| Compound | Symmetry | Case | Method | Remark | Result |
|---|---|---|---|---|---|
| an N vacancy with added 2 F near the interface of Si2N2O on Si(001) | - | 0.2 Å into the Si from interface 1 | HSE06 | one site in one model | net spin moment (charge state +2) 1 μB; largest Hirshfeld spin of one atom, on Si (charge state +2) 0.51 μB |
| hexagonal La2O3 | P-3m1 | N on O's site next to N on O's site, charge -1, spin 1/2, on the O site with 6 La at a mean 2.73 Å and the O site with 4 La at a mean 2.39 Å, about Cs symmetry, nucleus: N with 4 La at 2.34 to 2.39 Å, part of the defect, 3.12 Å from the atom with the most spin | r2SCAN on HSE06 geometries | this charge is never the stable one; in a test radical the isotropic part was over 25% off the all-electron value | isotropic ¹⁴N hyperfine coupling a 4.80 MHz; axial ¹⁴N hyperfine coupling b (A∥ = a + 2b) 3.49 MHz |
| hexagonal gallium nitride (GaN) | No. 186 | Ti substituting for Ga at a mixed (a+c) threading dislocation, b = 1/3⟨11-23⟩, line direction [0001], slip plane (1-100), lowest-energy core found, one defect every 10.4 Å along the line | HSE06 on r2SCAN geometries | the same calculation in r2SCAN missed its lab check in Si; may not be converged with the cell's size; the clean core glided as it trapped holes | binding energy to the dislocation (positive if they attract, Fermi level 1 eV above the valence band) 1.00 eV; binding energy to the dislocation (positive if they attract, Fermi level 2.79 eV above the valence band) 1.78 eV |
| bare monoclinic ZrO2(-111) | - | C atom (bonded to O and 2 C, and to O of the surface) of intact adsorbed acetone, coverage 0.75 per nm² | r2SCAN ΔSCF on r2SCAN+rVV10 geometries | its lab check passed, but had no case like this; a bond of the surface opens | core-level C 1s binding energy (from the vacuum level of the adsorbate-free surface, calibrated to one measured line) 292.55 eV |
| chlorine-passivated Si₀.₅Ge₀.₅(100)-2×1 surface (one Cl on each dimer atom) | - | C atom (in C2H5; bonded to 3 H and C) of reacted GaEt3 (split into C4H10ClGa (with Cl from the slab, on Cl) and C2H5 (on Ge)), at a coverage of 0.82/nm² | PBEsol ΔSCF on r2SCAN+rVV10 geometries | its lab check passed, but had no case like this; one random arrangement of the alloy; other products may be lower | core-level C 1s binding energy (from the vacuum level of the adsorbate-free surface, calibrated to one measured line) 289.70 eV |
| cubic CdTe | - | substitutional As on the Cd site (AsCd) | HSE06 | a lower state may be missing; a further charge may be stable | highest stable charge 1 e |
| HfZrO4 | Pc | Sr on Hf's site next to a vacancy of O, polar orthorhombic phase, Hf and Zr in alternate (001) planes, charge 0, on the O site with 2 Hf at 2.04 to 2.13 Å and 1 Zr at 2.17 Å, atom: O with 2 Zr at 2.09 to 2.21 Å, 1 Hf at 2.12 Å and 1 Sr at 2.51 Å, 2.5 Å from the defect | PBEsol ΔSCF on r2SCAN geometries | such values missed their lab check | core-level O 1s binding-energy shift (relative to the same site in the perfect crystal) -0.55 eV; core-level O 1s binding-energy shift (relative to the mean over O's sites in the perfect crystal) -0.32 eV |
| reaction Ir(CH2CHCHCH2)(Cp)* + O* → Ir(CH2CHCHCH)(Cp)* + OH* on Ir(100) | - | - | RPBE//rev-vdW-DF2 | the path may rise further; a lower path, on which other bonds change too, may exist; only an estimate, as no saddle converged | activation barrier from the separately adsorbed reactants 0.47 eV |
| α-cristobalite SiO2(101) with 4.9 Si-H per nm² | - | O atom (in HO2; bonded to O, and to Si of the surface) of reacted O2 (turned into HO2 (with H from the slab, on Si)), coverage 0.61 per nm² | r2SCAN ΔSCF on r2SCAN+rVV10 geometries | its lab check passed, but had no case like this; other products may be lower; less sure, as electrons probably drifted into a level that the hole pulls down | core-level O 1s binding energy (from the vacuum level of the adsorbate-free surface, calibrated to one measured line) 538.98 eV; core-level O 1s binding-energy shift (relative to the substrate's own line) 1.25 eV; final-state (screening) part of the O 1s shift (relative to the substrate's own line) 0.06 eV |
| the aqueous cleavage of the B-O bond of B(OH)2-OSi(OH)3 (a cluster model of borosilicate glass) by HF | - | 2 further explicit waters, etchant at 1 mol/L, associative path | B3LYP-D4/C-PCM | this method missed its lab check | Gibbs energy rise at 25 °C (between the two points that set ωB97M-V's barrier) 54.5 kJ/mol |
| ZB InP | - | substitutional Re on the In site (ReIn), spin state with total moment 2 μB for defect charge +2 and 1 μB for defect charge +1 | r2SCAN | such values missed their lab check | emission width at 0 K (electron capture at charge +2) 0.11 eV |
| vacancy-compensated Ca-doped wurtzite AlN (Ca on 6.25% of cation sites, vacancies on 2.08% of N sites) | - | fully relaxed, one Al₄₅Ca₃N₄₇ SQS, uniform switching through the layered hexagonal (P6_3/mmc) structure | r2SCAN+rVV10 | - | mean travel of the anions relative to the cations 1.135 Å; effective charge of an anion over its travel -2.99 e |
| the reaction TiI2* → TiI* + I* on Si/Ti-terminated Ti5Si3(0001) | - | - | optB88-vdW//rev-vdW-DF2 | this method puts whole depositions too far uphill; the program warned about an electronic state | reaction energy (each species adsorbed separately) -0.50 eV |
| In-Ga-Zn oxide (amorphous, 4:1:1 metal atomic ratio) | - | O atom (bonded to 4 In; 2.71 Å from the defect) at an O vacancy holding one H (charge -1; as H on metal; the missing O was bonded to 4 In; nearest metals In at 1.8 Å, In at 2.1 Å, In at 2.5 Å, In at 2.5 Å and Ga at 3.4 Å) | HSE06 on r2SCAN geometries | such values missed their lab check; a learned potential made the glass; it may ionize in a larger cell; metals trap two of the electrons, and in HSE06 such forms are almost never as stable as charge +1; the sign means little, as η is near 1 | quadrupole coupling C_Q of ¹⁷O -2.66 MHz |
| β-Ga₂O₃ | - | N-S pair (NO–SO), net charge +1, at the O lattice position having 3 Ga atoms 1.84 to 1.94 Å away | r2SCAN | such values missed their lab check, which had only other elements | initial-state Ga 2p binding-energy shift from the perfect crystal (mean over 2 atoms 2.3 Å from the defect's centre) 0.53 eV; initial-state Ga 2p binding-energy shift from the perfect crystal (one atom 2.5 Å from the defect's centre) 0.53 eV; initial-state Ga 2p binding-energy shift from the perfect crystal (mean over 2 atoms 2.6 Å from the defect's centre) 0.85 eV; initial-state Ga 2p binding-energy shift from the perfect crystal (one atom 2.7 Å from the defect's centre) 0.74 eV |
| dissociation step N2H4(ad) → 2 NH2(ad) on Ru(10-15) initially covered with 1.8 × 10¹⁴ acac per cm² | - | 1.69 nm² cell, acac: acetylacetonate | rev-vdW-DF2 | this method missed its lab check on clean surfaces' barriers; any barrier to entering the layer is left out | energy of the transition state relative to the gas-phase reactant -2.13 eV |